Calculated properties

* amorphous indium zinc oxide with an atomic In:Zn ratio of 1:3, O atom (bonded to 2 In and 2 Zn; 2.53 Å from the defect) at an O vacancy holding one H (charge -1; as H on metal; the missing O was bonded to 1 In and 3 Zn; nearest metals In at 1.5 Å, Zn at 1.8 Å, Zn at 1.9 Å, Zn at 2.2 Å and In at 3.3 Å): r2SCAN meta-GGA (remark: such values missed their lab check; a learned potential made the glass; it may ionize in a larger cell; metals trap two of the electrons, and in HSE06 such forms are almost never as stable as charge +1) nuclear quadrupole coupling constant C_Q of ¹⁷O -2.01 MHz, quadrupole asymmetry parameter η 0.43
* amorphous indium zinc oxide with an atomic In:Zn ratio of 2:1, O atom (bonded to 3 In and 1 Zn; 3.92 Å from the defect) at interstitial H (charge -1; as a hydroxyl; nearest metals In at 2.4 Å, In at 2.7 Å, In at 2.7 Å, In at 3.3 Å and In at 3.4 Å): LAK on r²SCAN geometries (remark: such values missed their lab check; a learned potential made the glass; it may ionize in a larger cell; metals trap two of the electrons, and in HSE06 such forms are almost never as stable as charge +1) nuclear quadrupole coupling constant C_Q of ¹⁷O -0.90 MHz
* amorphous 2:3:1 indium-gallium-zinc oxide, O atom (bonded to 1 In and 3 Ga; 3.94 Å from the defect) at interstitial H (charge -1; as H on metal; nearest metals Zn at 1.7 Å, Ga at 2.0 Å, In at 2.2 Å, In at 2.3 Å and Zn at 2.9 Å): LAK on r²SCAN geometries (remark: such values missed their lab check; a learned potential made the glass; usually not the lowest form at this charge) nuclear quadrupole coupling constant C_Q of ¹⁷O 2.52 MHz
* amorphous Ga-Zn oxide (Ga:Zn = 2:1), O atom (bonded to 3 Ga; 3.93 Å from the defect) at an O vacancy (charge +2; the missing O was bonded to 3 Ga; nearest metals Ga at 2.1 Å, Ga at 2.1 Å, Ga at 2.6 Å, Ga at 2.8 Å and Zn at 2.9 Å): r2SCAN meta-GGA (remark: such values missed their lab check; a learned potential made the glass) nuclear quadrupole coupling constant C_Q of ¹⁷O 5.29 MHz, quadrupole asymmetry parameter η 0.17
* amorphous indium gallium oxide with an atomic In:Ga ratio of 1:2, O atom (bonded to 2 In and 2 Ga; 2.89 Å from the defect) at an O vacancy (charge 0; the missing O was bonded to 2 Ga; nearest metals Ga at 1.6 Å, Ga at 1.7 Å, Ga at 2.6 Å, In at 3.3 Å and In at 3.5 Å): HSE06 on r²SCAN geometries (remark: such values missed their lab check; a learned potential made the glass) nuclear quadrupole coupling constant C_Q of ¹⁷O -2.99 MHz
* amorphous gallium zinc oxide with an atomic Ga:Zn ratio of 1:1, O atom (bonded to 1 Ga and 3 Zn at 1.88 to 2.10 Å), defect-free, quenched sample 4: r2SCAN meta-GGA (remark: such values missed their lab check; a learned potential made the glass) nuclear quadrupole coupling constant C_Q of ¹⁷O 1.97 MHz, quadrupole asymmetry parameter η 0.41
* amorphous 1:1:2 indium-gallium-zinc oxide, O atom (bonded to 1 In, 1 Ga and 1 Zn; 3.24 Å from the defect) at interstitial H (charge -1; as a hydroxyl; nearest metals Zn at 2.2 Å, In at 2.4 Å, Zn at 2.4 Å, Zn at 2.7 Å and Zn at 3.0 Å): r2SCAN meta-GGA (remark: such values missed their lab check; a learned potential made the glass; it may ionize in a larger cell; metals trap two of the electrons, and in HSE06 such forms are almost never as stable as charge +1; the sign means little, as η is near 1) nuclear quadrupole coupling constant C_Q of ¹⁷O -4.40 MHz, quadrupole asymmetry parameter η 0.90
* amorphous 2:2:1 indium-gallium-zinc oxide, O atom (bonded to 1 In and 2 Ga; 2.16 Å from the defect) at interstitial H (charge -1; as a hydroxyl; nearest metals In at 2.6 Å, Ga at 2.7 Å, In at 2.8 Å, Ga at 2.8 Å and In at 2.8 Å): r2SCAN meta-GGA (remark: such values missed their lab check; a learned potential made the glass; metals trap two of the electrons, and in HSE06 such forms are almost never as stable as charge +1; includes a lasting rearrangement of the glass) nuclear quadrupole coupling constant C_Q of ¹⁷O -4.56 MHz, quadrupole asymmetry parameter η 0.71
* amorphous Ga-Zn oxide (Ga:Zn = 1:2), O atom (bonded to 1 Ga and 2 Zn; 2.47 Å from the defect) at an O vacancy holding one H (charge -1; as H on metal; the missing O was bonded to 1 Ga and 3 Zn; nearest metals Zn at 1.7 Å, Ga at 1.9 Å, Zn at 1.9 Å, Zn at 2.0 Å and Zn at 3.5 Å): HSE06 on r²SCAN geometries (remark: such values missed their lab check; a learned potential made the glass; it may ionize in a larger cell; metals trap two of the electrons, and in HSE06 such forms are almost never as stable as charge +1) nuclear quadrupole coupling constant C_Q of ¹⁷O 4.73 MHz
* amorphous 1:3:2 indium-gallium-zinc oxide, O atom (bonded to 2 Ga and 1 Zn; 3.27 Å from the defect) at an O vacancy holding one H (charge +1; as H on metal; the missing O was bonded to 2 Ga and 1 Zn; nearest metals Ga at 1.8 Å, Zn at 2.0 Å, Ga at 2.8 Å, Zn at 3.3 Å and Ga at 3.5 Å): HSE06 on r²SCAN geometries (remark: such values missed their lab check; a learned potential made the glass; includes a lasting rearrangement of the glass) nuclear quadrupole coupling constant C_Q of ¹⁷O 6.03 MHz
* non-crystalline Ga2O3, O atom (bonded to 3 Ga; to 4 Ga without the defect; 3.93 Å from the defect) at interstitial H (charge -1; as a hydroxyl; nearest metals Ga at 2.4 Å, Ga at 2.5 Å, Ga at 2.7 Å, Ga at 3.3 Å and Ga at 3.3 Å): r2SCAN meta-GGA (remark: such values missed their lab check; a learned potential made the glass; metals trap two of the electrons; includes a lasting rearrangement of the glass) nuclear quadrupole coupling constant C_Q of ¹⁷O 3.92 MHz, quadrupole asymmetry parameter η 0.20
* amorphous 1:3:6 indium-gallium-zinc oxide, O atom (bonded to 1 In, 1 Ga and 1 Zn; 3.33 Å from the defect) at an O vacancy holding two H (charge +2; as one H on metal and a hydroxyl; the missing O was bonded to 3 In and 1 Zn; nearest metals In at 2.2 Å, In at 2.4 Å, Zn at 2.5 Å, In at 3.1 Å and In at 3.2 Å): HSE06 on r²SCAN geometries (remark: such values missed their lab check; a learned potential made the glass) nuclear quadrupole coupling constant C_Q of ¹⁷O 5.24 MHz
* amorphous In-Ga-Zn oxide (In:Ga:Zn = 2:1:3), O atom (bonded to 4 Zn; 3.02 Å from the defect) at an O vacancy holding one H (charge +1; as H on metal; the missing O was bonded to 1 In, 1 Ga and 2 Zn; nearest metals Zn at 1.8 Å, Zn at 1.9 Å, In at 2.2 Å, Ga at 2.3 Å and Zn at 3.4 Å): r2SCAN meta-GGA (remark: such values missed their lab check; a learned potential made the glass) nuclear quadrupole coupling constant C_Q of ¹⁷O -2.40 MHz, quadrupole asymmetry parameter η 0.43
* amorphous In-Ga-Zn oxide (In:Ga:Zn = 1:4:1), O atom (bonded to 1 In, 1 Ga and 1 Zn; 3.70 Å from the defect) at an O vacancy with one H 2.6 Å away (charge -1; as H on metal; the missing O was bonded to 1 In and 2 Ga; the metals nearest to the vacant site are Ga at 1.4 Å, In at 1.9 Å, Ga at 2.1 Å, Zn at 3.1 Å and Ga at 3.4 Å): r2SCAN meta-GGA (remark: such values missed their lab check; a learned potential made the glass; metals trap two of the electrons, and in HSE06 such forms are almost never as stable as charge +1) nuclear quadrupole coupling constant C_Q of ¹⁷O 5.47 MHz, quadrupole asymmetry parameter η 0.37
* amorphous indium gallium oxide with an atomic In:Ga ratio of 3:1, O atom (bonded to 2 In and 1 Ga; 3.78 Å from the defect) at an O vacancy (charge 0; the missing O was bonded to 3 In and 1 Ga; nearest metals In at 1.7 Å, In at 2.0 Å, Ga at 2.4 Å, In at 2.7 Å and In at 3.6 Å): LAK on r²SCAN geometries (remark: such values missed their lab check; a learned potential made the glass) nuclear quadrupole coupling constant C_Q of ¹⁷O 5.30 MHz
* amorphous In-Ga oxide (In:Ga = 1:5), O atom (bonded to 3 Ga; 2.77 Å from the defect) at interstitial H (charge -1; as H on metal; nearest metals Ga at 1.6 Å, In at 2.3 Å, Ga at 3.0 Å, In at 3.1 Å and Ga at 3.2 Å): HSE06 on r²SCAN geometries (remark: such values missed their lab check; a learned potential made the glass; usually not the lowest form at this charge) nuclear quadrupole coupling constant C_Q of ¹⁷O 3.71 MHz
* amorphous 2:1:2 indium-gallium-zinc oxide, O atom (bonded to 4 Zn; 3.47 Å from the defect) at an O vacancy holding one H (charge -1; as H on metal; the missing O was bonded to 1 Ga and 3 Zn; nearest metals Zn at 1.7 Å, Ga at 2.1 Å, Zn at 2.5 Å, Zn at 2.8 Å and In at 2.8 Å): LAK on r²SCAN geometries (remark: such values missed their lab check; a learned potential made the glass; it may ionize in a larger cell; metals trap two of the electrons, and in HSE06 such forms are almost never as stable as charge +1) nuclear quadrupole coupling constant C_Q of ¹⁷O 2.14 MHz
* amorphous In-Ga-Zn oxide (In:Ga:Zn = 10:1:1), O atom (bonded to 4 In; 3.82 Å from the defect) at an O vacancy holding one H (charge +1; as H on metal; the missing O was bonded to 2 In and 1 Ga; nearest metals Ga at 2.0 Å, In at 2.3 Å, In at 2.7 Å, Zn at 3.7 Å and Ga at 3.8 Å): r2SCAN meta-GGA (remark: such values missed their lab check; a learned potential made the glass) nuclear quadrupole coupling constant C_Q of ¹⁷O -2.69 MHz, quadrupole asymmetry parameter η 0.10
* amorphous In-Zn oxide (In:Zn = 1:5), O atom (bonded to 1 In and 3 Zn at 1.95 to 2.05 Å), defect-free, quenched sample 6: HSE06 on r²SCAN geometries (remark: such values missed their lab check; a learned potential made the glass) nuclear quadrupole coupling constant C_Q of ¹⁷O -3.71 MHz
* amorphous indium zinc oxide with an atomic In:Zn ratio of 5:1, O atom (bonded to 4 In at 2.08 to 2.39 Å), defect-free, quenched sample 3: HSE06 on r²SCAN geometries (remark: such values missed their lab check; a learned potential made the glass) nuclear quadrupole coupling constant C_Q of ¹⁷O -1.66 MHz
* amorphous indium zinc oxide with an atomic In:Zn ratio of 1:2, O atom (bonded to 2 In and 2 Zn; 2.85 Å from the defect) (the lower in coupling of 2 such) at an O vacancy with two H 4.1 and 4.2 Å away (charge 0; as two H on metals; the missing O was bonded to 4 In; the metals nearest to the vacant site are In at 2.3 Å, In at 2.6 Å, In at 2.6 Å, In at 2.8 Å and Zn at 3.0 Å): r2SCAN meta-GGA (remark: such values missed their lab check; a learned potential made the glass) nuclear quadrupole coupling constant C_Q of ¹⁷O 2.23 MHz, quadrupole asymmetry parameter η 0.37
* amorphous 4:1:1 indium-gallium-zinc oxide, O atom (bonded to 2 In, 1 Ga and 1 Zn; 3.11 Å from the defect) at an O vacancy (charge 0; the missing O was bonded to 2 In and 1 Ga; nearest metals Ga at 1.6 Å, In at 1.8 Å, In at 2.5 Å, In at 3.3 Å and In at 3.5 Å): LAK on r²SCAN geometries (remark: such values missed their lab check; a learned potential made the glass) nuclear quadrupole coupling constant C_Q of ¹⁷O -2.18 MHz
* amorphous In-Ga-Zn oxide (In:Ga:Zn = 3:1:1), O atom (bonded to 2 In and 1 Ga at 1.89 to 2.18 Å), defect-free, quenched sample 5: r2SCAN meta-GGA (remark: such values missed their lab check; a learned potential made the glass) nuclear quadrupole coupling constant C_Q of ¹⁷O 3.56 MHz, quadrupole asymmetry parameter η 0.26
* amorphous 2:1:1 indium-gallium-zinc oxide, O atom (bonded to 3 In and 1 Zn; 3.15 Å from the defect) at an O vacancy with one H 2.6 Å away (charge -1; as H on metal; the missing O was bonded to 2 In and 2 Zn; the metals nearest to the vacant site are Zn at 1.6 Å, In at 1.9 Å, In at 2.1 Å, Zn at 2.5 Å and Zn at 3.5 Å): r2SCAN meta-GGA (remark: such values missed their lab check; a learned potential made the glass; metals trap two of the electrons, and in HSE06 such forms are almost never as stable as charge +1) nuclear quadrupole coupling constant C_Q of ¹⁷O 1.46 MHz, quadrupole asymmetry parameter η 0.24
* amorphous In-Ga oxide (In:Ga = 2:1), O atom (bonded to 2 In and 1 Ga at 1.78 to 2.14 Å), defect-free, quenched sample 8: HSE06 on r²SCAN geometries (remark: such values missed their lab check; a learned potential made the glass) nuclear quadrupole coupling constant C_Q of ¹⁷O 5.52 MHz
* amorphous In-Ga-Zn oxide (In:Ga:Zn = 5:1:6), O atom (bonded to 2 In and 1 Zn; 2.63 Å from the defect) at interstitial H (charge -1; as a hydroxyl; nearest metals Zn at 2.5 Å, Zn at 2.6 Å, Ga at 2.7 Å, In at 2.7 Å and In at 2.8 Å): HSE06 on r²SCAN geometries (remark: such values missed their lab check; a learned potential made the glass; it may ionize in a larger cell; metals trap two of the electrons, and in HSE06 such forms are almost never as stable as charge +1; includes a lasting rearrangement of the glass) nuclear quadrupole coupling constant C_Q of ¹⁷O 4.94 MHz
* amorphous gallium zinc oxide with an atomic Ga:Zn ratio of 5:1, O atom (bonded to 3 Ga; 2.94 Å from the defect) at an O vacancy holding two H (charge 0; as two H on metals; the missing O was bonded to 3 Ga; nearest metals Ga at 1.7 Å, Ga at 1.9 Å, Ga at 2.3 Å, Ga at 3.3 Å and Ga at 3.4 Å): r2SCAN meta-GGA (remark: such values missed their lab check; a learned potential made the glass) nuclear quadrupole coupling constant C_Q of ¹⁷O 6.21 MHz, quadrupole asymmetry parameter η 0.47
* amorphous InGaZnO4 of low density (5.24 g/cm³), O atom (bonded to 2 In and 2 Zn; 2.73 Å from the defect) at an O vacancy holding one H (charge -1; as H on metal; the missing O was bonded to 1 In, 1 Ga and 1 Zn; nearest metals Ga at 1.5 Å, Zn at 1.7 Å, In at 2.3 Å, Zn at 3.0 Å and Zn at 3.3 Å): r2SCAN meta-GGA (remark: such values missed their lab check; a learned potential made the glass; it may ionize in a larger cell; metals trap two of the electrons, and in HSE06 such forms are almost never as stable as charge +1; the sign means little, as η is near 1) nuclear quadrupole coupling constant C_Q of ¹⁷O -2.04 MHz, quadrupole asymmetry parameter η 0.94
* amorphous gallium zinc oxide with an atomic Ga:Zn ratio of 1:5, O atom (bonded to 1 Ga and 3 Zn; 2.82 Å from the defect) at interstitial H (charge -1; as H on metal; nearest metals Zn at 1.6 Å, Zn at 1.7 Å, Zn at 2.7 Å, Zn at 2.9 Å and Zn at 3.0 Å): HSE06 on r²SCAN geometries (remark: such values missed their lab check; a learned potential made the glass; usually not the lowest form at this charge; includes a lasting rearrangement of the glass) nuclear quadrupole coupling constant C_Q of ¹⁷O -2.88 MHz
* amorphous 4:2:3 indium-gallium-zinc oxide, O atom (bonded to 4 In; 2.92 Å from the defect) at an O vacancy (charge +2; the missing O was bonded to 1 In, 1 Ga and 1 Zn; nearest metals In at 2.3 Å, Zn at 2.7 Å, Zn at 2.7 Å, Ga at 3.2 Å and Ga at 3.4 Å): LAK on r²SCAN geometries (remark: such values missed their lab check; a learned potential made the glass; includes a lasting rearrangement of the glass) nuclear quadrupole coupling constant C_Q of ¹⁷O 2.73 MHz
* amorphous 3:2:1 indium-gallium-zinc oxide, O atom (bonded to 3 Ga; 2.68 Å from the defect) at an O vacancy with one H 6.8 Å away (charge +1; as H on metal; the missing O was bonded to 2 In, 1 Ga and 1 Zn; the metals nearest to the vacant site are Zn at 1.9 Å, In at 1.9 Å, Ga at 2.3 Å, In at 2.5 Å and In at 3.4 Å): HSE06 on r²SCAN geometries (remark: such values missed their lab check; a learned potential made the glass; includes a lasting rearrangement of the glass) nuclear quadrupole coupling constant C_Q of ¹⁷O 5.64 MHz
* amorphous indium zinc oxide with an atomic In:Zn ratio of 1:1, O atom (bonded to 2 In and 2 Zn; 3.60 Å from the defect) at an O vacancy (charge 0; the missing O was bonded to 1 In and 2 Zn; nearest metals Zn at 1.7 Å, In at 1.8 Å, Zn at 2.3 Å, Zn at 3.4 Å and Zn at 3.5 Å): LAK on r²SCAN geometries (remark: such values missed their lab check; a learned potential made the glass; the structure isn't a minimum in HSE06) nuclear quadrupole coupling constant C_Q of ¹⁷O -1.64 MHz